{"formula": "Ar + Cu system (two neutral atoms in free space)", "case": "unrestricted formalism, lowest electronic state obtained", "xc": "scalar-relativistic r2SCAN", "number of unpaired electrons (nα − nβ) at r = 0.5 Å": 1, "number of unpaired electrons (nα − nβ) at r = 0.6 Å": 1, "number of unpaired electrons (nα − nβ) at r = 0.7 Å": 1, "number of unpaired electrons (nα − nβ) at r = 0.8 Å": 1, "number of unpaired electrons (nα − nβ) at r = 0.9 Å": 1, "number of unpaired electrons (nα − nβ) at r = 1 Å": 1}
{"formula": "a-InGaZnO₄ obtained at a quenching rate of 270 K ps⁻¹", "case": "In atom (bonded to 6 O at 2.05 to 2.50 Å), melt-quench model no. 7, without defects", "xc": "LAK on r2SCAN geometries", "remark": "such values missed their lab check, which had only other elements; a learned potential made the glass", "nuclear quadrupole interaction constant C_Q(¹¹⁵In) [MHz]": 361}
{"formula": "hydroxylated monoclinic HfO2(-111), with 2.3 terminal OH and 2.3 bridging OH per nm²", "case": "reaction OH* + aniline → NHPh* + H2O, 1.31 nm² cell", "xc": "r2SCAN+rVV10", "Hf-N distance of the bond formed in the reaction, in the product geometry [Å]": 2.11}
{"formula": "H-covered GaN(000-1)", "case": "reaction Al(CH3)3(g) + H* → Al(CH3)2* + CH4(g) (exchange with a surface group; the molecule's C atom bonds to the surface group's H atom, and the rest of the molecule stays on the surface) at a surface N atom, H on three top atoms in four, 1.05 nm² cell", "xc": "transition-state theory on HSE06-D3(BJ)//r2SCAN+rVV10", "remark": "not checked against measurements", "log10 r (r in s⁻¹ per free site), from the gas phase at 1 Torr and 700 °C": 4.5, "log10 r (r in s⁻¹ per free site), from the gas phase at 1 Torr and 900 °C": 3.7, "log10 r (r in s⁻¹ per free site), from the gas phase at 1 Torr and 1100 °C": 3.1, "log₁₀ of the first-order rate constant for reaction from the adsorbed state, in s⁻¹, at 700 °C": 6.2, "log₁₀ of the first-order rate constant for reaction from the adsorbed state, in s⁻¹, at 900 °C": 7.4, "log₁₀ of the first-order rate constant for reaction from the adsorbed state, in s⁻¹, at 1100 °C": 8.3}
{"formula": "an isolated pair of neutral Cl and Ca atoms", "case": "lowest electronic state found, relative to the separate atoms", "xc": "scalar-relativistic LDA", "remark": "not checked against measurements", "pair interaction energy at an interatomic distance of 1 Å [eV]": 80.93, "pair interaction energy at an interatomic distance of 1.1 Å [eV]": 53.16, "pair interaction energy at an interatomic distance of 1.2 Å [eV]": 36.16, "pair interaction energy at an interatomic distance of 1.3 Å [eV]": 24.84, "pair interaction energy at an interatomic distance of 1.4 Å [eV]": 15.85, "pair interaction energy at an interatomic distance of 1.5 Å [eV]": 9.385}
{"formula": "the gas-phase dissociative electron attachment e⁻ + CuEt → Cu + C2H5⁻", "xc": "ωB97M-V//ωB97X-D3(BJ)", "remark": "not checked against measurements", "Eth (thermochemical, 0 K) [eV]": 2.44}
{"formula": "interstitial O in a TiN(001)/m-HfO₂(010)/TiN(001) stack", "case": "d = 2.1 Å from the electrode's outermost plane, interface 2, 9.4×10¹³ cm^-2", "xc": "LAK", "remark": "one site in one model; the defect moves or rebonds away from this site; includes another atom's leaving its site", "change in the electrode's Bader electron count caused by the defect": -0.04, "net Bader charge of the O atom [e]": -1.40}
{"formula": "diamond cubic Si", "sg": "Fd-3m", "case": "interstitial Y, charge +1, spin 1, about C3v symmetry, nucleus: Y with 10 Si at 2.56 to 2.87 Å, part of the defect and with the most spin", "xc": "PBEsol on HSE06 geometries", "remark": "hardly checked against measurements for such a metal; the ground state is unsure; the orbital term is left out, and may be large; the isotropic part lacks core polarization", "isotropic part of the ⁸⁹Y hyperfine tensor [MHz]": 0.10, "⁸⁹Y dipolar hyperfine coupling constant T (A∥ = A_iso + 2T) [MHz]": 0.52}
{"formula": "an O vacancy near the interface of HfO2/SiO2 on Si(001)", "case": "0.4 Å into the amorphous SiO2 from interface 3, the second interface of SiO2 with HfO2, total charge +1, reaction: H in the O vacancy → the vacancy + H on a nearby anion", "xc": "r2SCAN + transition-state theory with a kT/h prefactor", "remark": "one path at one site in one model; not checked against measurements", "log10(kf/s⁻¹) with zero-point energy correction at 125 °C": -11.7, "log10(kf/s⁻¹) with zero-point energy correction at 400 °C": -1.4, "base-10 logarithm of the reverse rate constant (s⁻¹) including zero-point energy at 125 °C": 3.8, "base-10 logarithm of the reverse rate constant (s⁻¹) including zero-point energy at 400 °C": 7.8}
{"formula": "an antiparallel bilayer of WS2 on MoS2 in AbA CbC stacking", "case": "sites lettered from the bottom, anions in capitals, strained to a common lattice", "xc": "r2SCAN+rVV10", "remark": "not checked against measurements", "Γ-point valence band edge referenced to the upper vacuum level [eV]": -5.623, "share of the VBM partial charge density in layer 1 from the bottom [%]": 39, "share of the VBM partial charge density in layer 2 from the bottom [%]": 61, "K-point conduction-band minimum (CBM) measured from the upper-surface vacuum level [eV]": -4.362, "projected weight of the lowest-energy conduction band state on layer 1 from the bottom [%]": 100, "projected weight of the lowest-energy conduction band state on layer 2 from the bottom [%]": 0.00}
{"formula": "4-layer stack of InSe in AbbA BccB AbbA BaaB stacking", "case": "stacking listed bottom to top, anions in uppercase", "xc": "DFT-LDA", "remark": "not checked against measurements", "perpendicular separation of neighbouring atomic planes across the gap between layers 1 and 2 from the bottom [Å]": 2.866, "perpendicular separation of neighbouring atomic planes across the gap between layers 2 and 3 from the bottom [Å]": 2.870, "perpendicular separation of neighbouring atomic planes across the gap between layers 3 and 4 from the bottom [Å]": 2.951}
{"formula": "CH3COOH adsorbed on clean AlN(101̄0)", "case": "coverage 1.08 per nm², reacted: split into C2H3O2 (on Al) and H (on N), 1 O-H bond opened", "xc": "r2SCAN+rVV10", "remark": "not checked against measurements; other products may be lower", "reactive adsorption energy relative to the gas-phase molecule (negative = exothermic) [eV]": -4.76}
{"formula": "antiparallel bilayer PtS₂ sliding from AbC AcB to AbC BaC stacking", "case": "P⊥ = 2 GPa, sites bottom → top, anions uppercase", "xc": "DFT-LDA", "remark": "the same calculation in r2SCAN+rVV10 missed its lab check", "Frenkel–Kontorova soliton width for a shear wall [nm]": 2.18}
{"formula": "α-quartz SiO2", "sg": "P3221", "case": "B on Si's site next to a vacancy of O, in its lowest form at each charge", "xc": "HSE06 hybrid DFT", "remark": "its two charges lie on unlike sites or axes; not checked against measurements", "(+/0) charge transition level above the VBM [eV]": 4.69, "pressure coefficient of the (+1/0) transition level relative to the valence band maximum [meV/GPa]": 22, "pressure coefficient of the depth of the (+1/0) charge transition level below the conduction band edge [meV/GPa]": 83}
{"formula": "α-AlF₃(011̄2) with a single AlF₃ ad-unit", "case": "ligand transfer F* + HCOOH → HCOO* + HF, which hands HCOO to the added Al atom (originally bonded to 5 F), in-plane supercell area: 1.92 nm2", "xc": "RPBE//r2SCAN+rVV10", "remark": "not checked against measurements", "reactant adsorption energy before reaction (negative means binding) [eV]": -1.15, "reaction energy to the adsorbed products, referenced to the separated reactants, excluding desorption [eV]": -0.22, "reaction energy ΔE = E(separated products) − E(separated reactants), lowest-energy surface structure found [eV]": 0.13}
{"formula": "the aqueous cleavage of the Ge-O bond of Ge(OH)3-OSi(OH)3 (a cluster model of SiGe's oxide) by water", "case": "3 further explicit waters, in pure water, an alternative to the lowest path found, associative path", "xc": "ωB97M-V/C-PCM//B3LYP-D4", "remark": "this method missed its lab check", "Gibbs energy of activation at 25 °C taken as the largest increase from the reactants or any preceding minimum [kJ mol⁻¹]": 56.6}
{"formula": "Ta₃₆Al₅₄N₁₀ (amorphous)", "case": "quenched from the melt", "xc": "r2SCAN on PBEsol geometries", "remark": "a learned potential made the glass", "DOS(EF) [states/(eV atom)]": 0.43}
{"formula": "Ga-Zn-O in the amorphous phase (Ga:Zn at. ratio 2:1)", "case": "Zn atom (bonded to 4 O; 3.98 Å from the defect) at an O vacancy holding one H (charge +1; as H on metal; the missing O was bonded to 2 Ga and 2 Zn; nearest metals Ga at 1.8 Å, Zn at 2.1 Å, Ga at 2.4 Å, Zn at 2.6 Å and Ga at 3.4 Å)", "xc": "HSE06 on r2SCAN geometries", "remark": "such values missed their lab check; a learned potential made the glass", "⁶⁷Zn C_Q [MHz]": -7.4}
{"formula": "cubic Ta", "sg": "Im3̄m", "case": "vacancy-mediated migration of silver, substitutional on the Ta site, paired with V_Ta", "xc": "r2SCAN meta-GGA", "remark": "this method missed its lab check on differences between solutes", "Q with thermal equilibrium vacancies [eV]": 4.04, "extrinsic diffusion activation energy (fixed vacancy concentration) [eV]": 0.87}
{"formula": "F adsorbed on free-standing single-layer 2H-MoTe₂", "xc": "HSE06 hybrid DFT", "thermodynamically stable charge state with the Fermi level at mid-gap [e]": -1, "highest accessible stable charge state q [e]": 1, "lowest thermodynamically stable charge state [e]": -1}
{"formula": "the reaction Si(CH3)3(OC(CF3)(CHC(CF3)(O)))* → hfac* + Si(CH3)3* on Cu(111)", "case": "hfac: hexafluoroacetylacetonate", "xc": "RPBE//rev-vdW-DF2", "remark": "not checked against measurements", "ΔrE for separately adsorbed species [eV]": -0.24}
{"formula": "cubic Nb", "sg": "Im3̄m", "case": "freestanding 1.16 nm (100) film, 7 monolayers", "xc": "r2SCAN meta-GGA", "Fermi-level DOS per atom [states/(eV atom)]": 1.05}
{"formula": "pristine Mo(110)", "case": "reaction MoO2Cl2 → MoO2Cl* + Cl* at a full inhibitor layer of methoxytrimethylsilane (bound by SiMe3(OMe) → SiC4H11O* + ½ H2; 2.6 per nm²), 1.54 nm² periodic slab model", "xc": "optB88-vdW//r2SCAN+rVV10", "remark": "not checked against measurements; an unconfirmed saddle", "transition-state energy referenced to the reactants at infinite separation [eV]": -4.11, "ΔE‡ (from the adsorbed state) [eV]": 0.06}
{"formula": "an adlayer of C6H6 on Si-terminated Mo3Si(110)", "case": "1.35 nm² cell", "xc": "rev-vdW-DF2", "work function at an adsorbate density of 0.7 nm⁻² [eV]": 4.37, "average net Bader charge on each adsorbate at 0.7 nm^-2 [e]": 0.02, "work function at an adsorbate density of 1.5 nm⁻² [eV]": 4.22, "average net Bader charge on each adsorbate at 1.5 nm^-2 [e]": 0.00, "work function at an adsorbate density of 2.2 nm⁻² [eV]": 4.20, "average net Bader charge on each adsorbate at 2.2 nm^-2 [e]": -0.01}
{"formula": "adsorbed SiH₂SiH₂ on the Si termination of C49-TiSi₂(021) (indexed with a < c < b)", "xc": "rev-vdW-DF2", "sum of net atomic Bader charges over the adsorbate [e]": -0.28, "adsorption-induced work function change at a coverage of one adsorbate per 1.36 nm² [eV]": -0.38, "ω_max of the adsorbate (harmonic) [1/cm]": 2126}
{"formula": "otherwise H-covered Si(001) with a (2×1) reconstruction", "case": "reaction Cl* + H* → HCl(g) (recombinative desorption) at the two atoms of one dimer (Si-Cl and C-H), 2.36 nm² simulation cell", "xc": "transition-state theory on ωB97M-V//r2SCAN+rVV10 with a CCSD(T) cluster correction", "remark": "r2SCAN+rVV10 missed its lab check on barriers; a lower path may exist; the products lie above the transition state", "log k (base 10, s⁻¹), 400 °C": -8.5, "log k (base 10, s⁻¹), 600 °C": -3.3, "log k (base 10, s⁻¹), 800 °C": 0.0, "log k (base 10, s⁻¹), 1000 °C": 2.2}
{"formula": "β-Si3N4", "sg": "P63/m", "case": "interstitial Ta", "xc": "DD-RSH-CAM", "remark": "a lower state may be missing; spin-orbit coupling matters here, and is left out; less sure for a partly filled d or f shell; this method missed its lab check", "(3+/2+) charge transition level above the VBM [eV]": 1.27, "(3+/2+) charge transition level below the CBM [eV]": 5.61, "(2+/+) charge transition level above the VBM [eV]": 3.89, "(2+/+) charge transition level below the CBM [eV]": 3.00, "(+/0) charge transition level above the VBM [eV]": 4.50, "(+/0) charge transition level below the CBM [eV]": 2.39}
{"formula": "Mo3Al", "sg": "Pm-3n", "case": "interstitial H, most stable site, H next to 3 Mo and 1 Al", "xc": "r2SCAN meta-GGA", "Bader charge on H [e]": -0.64, "Bader atomic volume of hydrogen [Å3]": 4.1}
{"formula": "rutile SnO2", "sg": "P42/mnm", "case": "Li on Sn's site, in the growth that favours it most, with chemical potentials relative to the elements of -2.83 eV for Li and -3.41 eV for Sn", "xc": "r2SCAN with HSE06 band edges", "remark": "an unsure finite-size correction; not checked against measurements", "formation energy E_f of the defect with charge -3 for a Fermi level at the top of the valence band [eV]": 11.35}
{"formula": "CH3N(CH2)CHCHNCH3 adsorbed on Co/Si-terminated CoSi(100)", "xc": "rev-vdW-DF2", "minimum adsorbate–surface C–Co distance [Å]": 1.97, "minimum adsorbate–surface N–Co distance [Å]": 1.96, "minimum adsorbate–surface C–Si distance [Å]": 1.93, "longest intra-adsorbate C-N bond length [Å]": 1.49, "C-C bond length of the adsorbed species [Å]": 1.48}
{"formula": "4-formula-unit perovskite SrTiO₃ cell containing 2 La in place of Sr and 1 vacant Sr site", "case": "lowest arrangement found, stress-free, space group Amm2, pseudocubic axes a ≤ b ≤ c", "xc": "PBEsol on r2SCAN+rVV10 geometries", "remark": "not checked against measurements", "average a-axis dynamical effective charge of titanium [e]": 6.93, "average Born effective charge of Ti along the b axis [e]": 6.78, "average c-axis Born charge of titanium [e]": 7.03, "average a-axis dynamical effective charge of oxygen [e]": -3.22, "average Born effective charge of O along the b axis [e]": -3.22, "average c-axis Born charge of oxygen [e]": -3.21}
{"formula": "gas-phase ion-pair formation e⁻ + Al(iPr)2 → Al(iPr)⁺ + iPr⁻ + e⁻", "xc": "PBE0-D3(BJ)//ωB97X-D3(BJ)", "remark": "not checked against measurements", "Eth (thermochemical, 0 K) [eV]": 8.96}